DD-RSH-CAM + a hydrogenic model with r2SCAN's band mass predicts that Al_i in bixbyite indium(III) oxide (space group Ia-3, no. 206) (remark: a lower state may be missing; the host's gap may be too wide; this method missed its lab check) has a triple donor level (+3/+2) above Ev of 3.45 eV, a triple donor level (+3/+2) below Ec of 0.23 eV, a double donor level (+2/+1) above Ev of 3.58 eV, a double donor level (+2/+1) below Ec of 0.10 eV, a donor level (+1/0) above Ev of 3.65 eV and a donor level (+1/0) below Ec of 0.03 eV.
vdW-DF2 predicts that H2 adsorbed on Mo(110), with half a layer of O in threefold hollows (2×1) (coverage 0.89 per nm², intact) (remark: not checked against measurements) has an adsorption energy (negative if bound) of -0.07 eV.
ωB97X-D3(BJ) predicts that the transition state of the gas-phase ligand exchange Rh(cod)Cp + AlH3 → RhH(cod) + AlH2Cp (singlet path, step 1 of 2; cod: 1,5-cyclooctadiene) has a r_Rh–C (bond cleaved in the reaction) of 2.19 Å, a Mayer bond order of the Rh–C bond broken in the reaction of 1.50, a r_Al–H (bond cleaved in the reaction) of 1.60 Å, a Mayer bond order of the Al–H bond broken in the reaction of 0.77, a d(Rh–H) for the bond formed by the reaction of 2.30 Å and a Mayer bond index of the Rh-H bond that the reaction creates of 0.17.
HSE06 ΔSCF on r2SCAN+rVV10 geometries predicts that a C atom (in CHO2, which has no bond to the surface; bonded to H and 2 O) of reacted HCOOH (split into CHO2 (with no bond to the surface) and H (on N)) on AlN(0001), with NH2 on three in four of the top Al atoms and NH3 on the rest (coverage 1.00 per nm²) (remark: its lab check passed, but had no case like this; the slab has an unscreened polarization field; the slab's own field lowers the top's lines by roughly 0.55 eV against the substrate's; other products may be lower) has a C 1s binding energy (referenced to the vacuum level of the adsorbate-free surface, calibrated to one measured line) of 291.83 eV.
r2SCAN-D4//ωB97X-D3(BJ) predicts that the gas-phase dissociative ionization e⁻ + W(CO)4 → W(CO)3⁺ + CO + 2 e⁻ (remark: not checked against measurements) has a 0 K thermochemical threshold energy of 10.32 eV.
r2SCAN ΔSCF on r2SCAN+rVV10 geometries gives an O atom (bonded to C and Si, and to Si of the surface) of intact adsorbed SiMe3(OMe) on bare NiSi(010), in the setting Pnma, whose b is the shortest axis (coverage 0.89 per nm²) (remark: not checked against measurements; the thin slab distorts; the surface is metastable, as it has a lower form) a core-level O 1s binding-energy shift (relative to O bonded to C and Si in gaseous SiMe3(OMe), after adding the adsorbate-free surface's work function) of 1.00 eV, an initial-state part of the O 1s shift (relative to O bonded to C and Si in gaseous SiMe3(OMe), after adding the adsorbate-free surface's work function) of 3.63 eV and a final-state (screening) part of the O 1s shift (relative to O bonded to C and Si in gaseous SiMe3(OMe), after adding the adsorbate-free surface's work function) of -2.63 eV.
DFT (r2SCAN) gives Si substituting for Mo at the coincidence interface of tetragonal MoSi2(110) with β-Si3N4(0001) (one antisite atom per 0.53 nm², matched at 3:1 surface cells, rotated by 29.9°, Si3N4 strained by 3.1% and 2.8%) (remark: not checked against measurements; an idealized interface, with no sites tried inside the Si3N4; the two sides sheared, so it depends on the coverage; the fracture surfaces are metastable) a free-surface segregation energy of an antisite atom in MoSi2, segregated to the MoSi2 fracture surface (negative if bound) of -4.49 eV.
detailed balance with unit sticking on r2SCAN+rVV10//rev-vdW-DF2 predicts that AlH2(acac) adsorbed on the Ir(111) surface (acac: acetylacetonate) (remark: the same calculation in rev-vdW-DF2 missed its lab check on binding energies; a bond is so stretched that an adsorbate may be little more than its pieces) has a lg(k_des/s⁻¹) at T = 200 °C of -28.7, a lg(k_des/s⁻¹) at T = 300 °C of -20.7 and a lg(k_des/s⁻¹) at T = 400 °C of -15.0.
r2SCAN+rVV10 predicts that CHF3 adsorbed on the bare a-InGaZnO4 surface (a = amorphous) (0.86 intact molecules per nm²) (remark: not checked against measurements; one small patch, and a learned potential made the glass) has an adsorption energy (negative if bound) of -0.75 eV.
r2SCAN+rVV10 predicts that the reaction O-[C5H15N2Si]* + Ru(EtCp)2 → O-Ru(EtCp)* + [C5H15N2Si]EtCp (Ru(EtCp)2 = bis(ethylcyclopentadienyl)ruthenium) at a full inhibitor layer of tris(dimethylamino)(methyl)silane (bound by SiMe(NMe2)3 + H* → SiC5H15N2* + C2H7N; 1.4 per nm²) on amorphous SiO2 surface with an OH density of 4.1 nm⁻² (1.45 nm² surface unit cell) (remark: not checked against measurements; from a constrained structure, not a true saddle; one patch of a glass that a learned potential made; the slab has a lower form) has a transition-state energy relative to the separated reactants of 3.95 eV and a ΔE‡ (from the adsorbed state) of 4.85 eV.
r2SCAN-D4//PBE0-D3(BJ) predicts that the gas-phase reaction CuEt → CuH + C2H4 (remark: not checked against measurements) has a ΔH‡ (298 K), one step of 167.3 kJ/mol.
r2SCAN+rVV10 + transition-state theory with a kT/h prefactor predicts that a near-interface Si dangling bond backed by three N, Si3N4 on the polar faces of GaN (1.0 Å into the amorphous Si3N4 from interface 2, the N face, (000-1), of GaN against Si3N4, total charge 0, reaction: Si-H + H2O → Si-OH + H2) (remark: one path at one site in one model; not checked against measurements) has a log10 of the ZPE-corrected forward rate constant in s⁻¹ at 125 °C of -7.9, a log10 of the ZPE-corrected forward rate constant in s⁻¹ at 400 °C of 0.8, a log10(k_rev/s⁻¹) with zero-point energy correction at 125 °C of -5.4 and a log10(k_rev/s⁻¹) with zero-point energy correction at 400 °C of 2.3.
LAK on r2SCAN geometries gives an O atom (bonded to 2 In and 1 Ga; 2.47 Å from the defect) at an O vacancy (charge +2; the missing O was bonded to 4 In; nearest metals In at 2.1 Å, In at 2.4 Å, In at 2.5 Å, In at 2.6 Å and Zn at 3.7 Å) in amorphous In-Ga-Zn oxide (In:Ga:Zn = 5:1:3) (remark: such values missed their lab check; a learned potential made the glass) a ¹⁷O quadrupole coupling C_Q (eQV_zz/h) of 6.15 MHz.
B3LYP-D4/C-PCM with no outer waters predicts that aqueous [Si(C2H3O2)(OH)3] (tetrahedral, singlet, ligand bound by 1 carboxyl O; ligand, in any protonation state: acetate) has a highest harmonic vibrational frequency of 3813 cm-1.
r2SCAN+rVV10 predicts that the ligand transfer F* + Al(CH3)3 → CH3* + AlF(CH3)2, which hands CH3 to a top Al atom (originally bonded to 5 F) on amorphous AlF3 (a-AlF3) (surface unit cell of 1.39 nm²) (remark: not checked against measurements; one site of one small amorphous model) has a ΔE_ads before reaction (negative if bound) of -1.15 eV, a reaction energy from the separated reactants to the separated products of -0.22 eV, a ΔE from separated reactants to adsorbed products, prior to desorption of -1.52 eV and a desorption energy of the gaseous reaction product of 1.30 eV.
r2SCAN+rVV10 gives wurtzite Ga0.75Sc0.25N alloyed with Al at 8.33% of the cation sites (stress-free, single Ga32Sc12Al4N48 special quasirandom structure, collective polarization reversal through the hexagonal-BN-like intermediate) a Ps = ΔP/2 along the c axis of 121.0 μC/cm2, an average displacement of the anions with respect to the cations of 1.199 Å and a path-averaged Z* per anion of -3.00 e.
r2SCAN+rVV10 predicts that a top Zn atom (originally bonded to 5 F) carrying 2 H (the surface has 2 F fewer) on (110) ZnF2 surface (surface unit cell of 1.65 nm²) (remark: a state may be metastable) has a Bader charge of the Zn atom of 1.27 e, a total Bader charge on the ligands of -0.92 e, an outward displacement of the Zn atom of -0.36 Å, a shortest bond distance from the Zn atom to the surface of 2.03 Å and a number of bonds anchoring the zinc atom to the surface that remain of 3.
r2SCAN ΔSCF on r2SCAN+rVV10 geometries gives a surface Ni atom (bonded to 6 Al and 4 Ni, and to C of the adsorbate; 0.1 Å above the adsorbate-free surface's top heavy atom) beside intact adsorbed Co(CO)3(NO) on bare NiAl(110) (coverage 1.08 per nm²) (remark: its lab check passed, but had no case like this) a Ni 2p3/2 binding energy (referenced to the Fermi level, calibrated to one measured line) of 853.20 eV, a Ni 2p3/2 relative binding energy (substrate line set to zero) of 0.32 eV, a Ni 2p3/2 core-level shift excluding final-state screening, relative to the same line of the substrate of 0.26 eV and a Ni 2p3/2 final-state shift vs. the substrate line of 0.06 eV.
ωB97M-V/SMD//B3LYP-D4 predicts that the aqueous cleavage of the Si-Ge bond of SiH2(GeH3)-GeH3 (a cluster model of SiGe) by two HF (3 further explicit waters, etchant at 1 mol/L, its parts already together, direct path with no adduct) (remark: this method missed its lab check; ωB97M-V's barriers for Ge and SiGe are far above those from measured etch rates) has a ΔG‡ at 25 °C (maximum rise in G from the reactants or any prior minimum) of 106.5 kJ/mol and a log10(k_Eyring/s⁻¹) per bond at 25 °C with 1 mol/L pre-associated etchant of -5.9.
PBE0-D3(BJ)//ωB97X-D3(BJ) gives the gas-phase dissociative electron attachment e⁻ + Zn(SMe)2 → Zn(SMe) + SMe⁻ (remark: not checked against measurements) a 0 K thermochemical threshold energy of 1.51 eV.
B2GP-PLYP-D3(BJ)//ωB97X-D3(BJ) predicts that the gas-phase dissociative electron attachment e⁻ + LaEtCl2 → LaEtCl⁻ (rearranged) + Cl (remark: not checked against measurements) has a 0 K thermochemical threshold energy of 4.46 eV.
RPBE//r2SCAN+rVV10 gives the reaction Cl* + H* → HCl(g) (recombinative desorption) at neighbouring atoms of two dimers in one row (Si-Cl and Si-H) on otherwise clean Si(001)-2×1 in which one Sn atom replaces the first atom's dimer partner (surface cell area 2.36 nm²) (remark: r2SCAN+rVV10 missed its lab check on barriers; no saddle was found) an activation barrier of 2.12 eV.
DFT (r2SCAN) predicts that BaCuBi intermetallic (space group P6_3/mmc, no. 194) (after r2SCAN structural relaxation) (remark: without dispersion, so weakly bound layers or chains may lie too far apart; its Fermi surface is small, so slight doping could change this greatly; it has a gap, or nearly one, in some functional, so may be no metal) has a G/A (ballistic) across (0001) of 0.00465 ×10¹⁵ S/m², a G/A (ballistic) across (10-10) of 0.00813 ×10¹⁵ S/m², a G/A (ballistic) across (11-20) of 0.00819 ×10¹⁵ S/m² and a G/A (ballistic) across (10-11) of 0.00775 ×10¹⁵ S/m².
r2SCAN+rVV10//rev-vdW-DF2 gives SiBr3CH3 adsorbed on Si-terminated Mo3Si(110) (remark: the same calculation in rev-vdW-DF2 missed its lab check; an adsorbed state has a lower form, perhaps behind a barrier) an adsorption energy E_ads (negative = bound) of -0.69 eV and a formation energy relative to CH4(g), SiH4(g), HBr(g) and H2(g) of -3.04 eV.